DFT results

cesium lithium titanium oxide (Cs2Li2TiO4) (P-1), neutral missing oxygen atom (site 3 of 4), 36-atom supercell, elemental reference states by r2SCAN+D3(BJ)-ATM (remark: doubtful: it includes the strain energy of another functional's geometry) => energy of formation 6.50 eV
Co2Sn3 intermetallic (P6_3/mmc), (0001)-oriented surface, 12.6-Å-thick slab by optB88-vdW (remark: doubtful: it includes the strain energy of another functional's geometry) => surface energy per unit area 0.80 J/m²
VSi2O6 (C2/c) by HSE06 => net spin moment 0.11 μB per atom
Ca2IrRhGe4 (Amm2), Al substituting for Ge (next to 1 Ge, 2 Ir and 1 Rh), 1 in 16 by PBEsol => mean density of states in a window of roughly ±0.4 eV centred on EF 0.407 states/eV per atom